1. rhombohedral Mn$_{2}$Co$_{4}$AlGe (R$\bar{3}$m, #166): BEEF-vdW electronic density of states near the Fermi level (within about 0.4 eV) 0.485 states/eV per atom, spin polarisation in the vicinity of the Fermi level 68.67 %, largest atomic spin magnetic moment 2.857 μB
2. monoclinic Sr$_{2}$N$_{2}$Cl (C2/c, #15), neutral missing N atom, simulation box of 30 atoms: DFT (PBEsol) electronic density of states near the Fermi level (within about 0.4 eV) 0.372 states/eV per atom